When rock-salt TiN [Fm-3m] (+3.6% isotropic strain within the (001) plane) is calculated with SCAN, the D(E) averaged from about 0.2 eV below to about 0.2 eV above EF is 0.443 states/eV per atom, the mean Fermi speed is 6.866 10⁵ m/s, the ΔE vs. the undeformed cell is 46.92 meV per atom and the average of the two in-plane principal stresses (tension taken as positive) is 18.89 GPa.